Calculations on the formation of LaH(OH)⁺ by gas-phase elimination of atomic H from the rearranged molecular ion LaH2(OH)⁺ with ωB97M-V//ωB97X-D3(BJ) (remark: not checked against measurements) yield a ΔE_diss(0 K) of 1.89 eV.
Calculations on the gas-phase dissociation InH3(CO)⁺ (in loosely held pieces) → InH2(CO) + H⁺ with ωB97M-V//ωB97X-D3(BJ) (remark: not checked against measurements) yield a ΔE_diss(0 K) of 7.21 eV.
With ωB97M-V//ωB97X-D3(BJ), we obtain for the reaction InCl(NH2)2⁺(g) → InCl(NH2)⁺(g) + NH2(g) (remark: not checked against measurements) a ΔE_diss(0 K) of 1.51 eV.
With ωB97M-V//ωB97X-D3(BJ), we obtain for the gas-phase dissociation MnI⁻ → Mn + I⁻ (remark: not checked against measurements) a ΔE_diss(0 K) of 0.77 eV.
Calculations on the gas-phase dissociation P(vinyl)3⁺ → P(vinyl)2 + C2H3⁺ with ωB97M-V//ωB97X-D3(BJ) (remark: not checked against measurements) yield a ΔE_diss(0 K) of 4.02 eV.
With ωB97M-V//ωB97X-D3(BJ), we obtain for the WF3(NH2) + F⁺ dissociation channel of isolated WF4(NH2)⁺ (remark: not checked against measurements) a ΔE_diss(0 K) of 14.09 eV.
Calculations on the gas-phase reaction CrH2⁻ → CrH + H⁻ with ωB97M-V//ωB97X-D3(BJ) (remark: not checked against measurements) yield a ΔE_diss(0 K) of 2.67 eV.
Calculations on the gas-phase dissociation TiMe2⁻ → TiMe⁻ + CH3 with ωB97M-V//ωB97X-D3(BJ) (remark: not checked against measurements; spin-contaminated) yield a ΔE_diss(0 K) of 2.49 eV.
With ωB97M-V//ωB97X-D3(BJ), we obtain for the gas-phase dissociation MoF5(NHtBu)⁺ → MoF5 + NHtBu⁺ (rearranged) (remark: not checked against measurements; the ion is at best metastable) a ΔE_diss(0 K) of -2.56 eV.
With ωB97M-V//ωB97X-D3(BJ), we obtain for the NbCl4 + NCO⁺ product channel in the gas-phase dissociation of NbCl4(NCO)⁺ (remark: not checked against measurements) a ΔE_diss(0 K) of 4.60 eV.
With ωB97M-V//ωB97X-D3(BJ), we obtain for Sc(NH2)2⁻(g) → Sc(NH2)(g) + NH2⁻(g) (remark: not checked against measurements) a ΔE_diss(0 K) of 3.75 eV.
Calculations on the gas-phase dissociation HN3⁺ → NNN⁺ + H (parent molecule: hydrazoic acid) with ωB97M-V//ωB97X-D3(BJ) (remark: not checked against measurements) yield a ΔE_diss(0 K) of 4.09 eV.